According to DFT (PBEsol), Cu2TlInTe4 in C2 has a ρ of 6.585 g/cm^3, a ⟨d$_{NN}$⟩ of 2.626 Å, a mean interatomic distance between indium and its 4 nearest neighbouring atoms of 2.823 Å and a mean interatomic distance between thallium and its 4 nearest neighbouring atoms of 2.894 Å.
According to r2SCAN meta-GGA, Mn$_{8}$Nb$_{2}$TiZr in P3m1 (remark: doubtful: the cells may be in different spin or electronic states, so their differences needn't come from the stated change) has a ρ of 8.103 g/cm^3, a ⟨d$_{NN}$⟩ of 2.502 Å, an a-axis lattice constant of 4.786 Å, a lattice parameter c of 7.897 Å and a mean interatomic distance between zirconium and its 16 nearest neighbouring atoms of 2.854 Å.
At the r2SCAN meta-GGA level, SrPd3CuAg in P63/mmc shows a ρ of 8.569 g/cm^3, a ⟨d$_{NN}$⟩ of 2.751 Å, an a-axis lattice constant of 5.493 Å, a lattice parameter c of 8.578 Å, a mean interatomic distance between copper and its 6 nearest neighbouring atoms of 2.667 Å and a mean interatomic distance between silver and its 6 nearest neighbouring atoms of 2.667 Å.
According to DFT (PBEsol), Au5Ni4 in I4/mmm has a ρ of 15.95 g/cm^3, a ⟨d$_{NN}$⟩ of 2.614 Å, an a-axis lattice constant of 8.443 Å, a lattice parameter c of 3.563 Å and a mean interatomic distance between nickel and its 12 nearest neighbouring atoms of 2.702 Å.
At the r2SCAN meta-GGA level, Bi$_{2}$Ni$_{4}$Sb$_{2}$As$_{3}$P in P1 shows a ρ of 8.676 g/cm^3, a ⟨d$_{NN}$⟩ of 2.439 Å, an a-axis lattice constant of 6.038 Å, a b lattice parameter of 6.039 Å, a lattice parameter c of 6.048 Å and a mean interatomic distance between arsenic and its 3 nearest neighbouring atoms of 2.428 Å.
According to r2SCAN meta-GGA, Si$_{8}$Ge$_{5}$CSn$_{2}$ in Pm has a ρ of 4.117 g/cm^3, a ⟨d$_{NN}$⟩ of 2.318 Å, an a-axis lattice constant of 6.720 Å, a b lattice parameter of 3.906 Å, a lattice parameter c of 13.06 Å and a β angle of the conventional unit cell of 99.92 °.
At the r2SCAN meta-GGA level, Cu$_{4}$Au$_{3}$AgPt$_{6}$ in P1 shows a ρ of 16.93 g/cm^3, a ⟨d$_{NN}$⟩ of 2.652 Å, an a-axis lattice constant of 4.859 Å, a b lattice parameter of 7.173 Å, a lattice parameter c of 7.174 Å and a mean interatomic distance between silver and its 12 nearest neighbouring atoms of 2.791 Å.
According to HSE06 hybrid DFT, KFr$_{3}$Cl$_{4}$ in Cmmm has a ρ of 4.120 g/cm^3, a ⟨d$_{NN}$⟩ of 3.423 Å, an a-axis lattice constant of 9.919 Å, a b lattice parameter of 13.99 Å, a lattice parameter c of 4.938 Å and a mean interatomic distance between chlorine and its 6 nearest neighbouring atoms of 3.501 Å.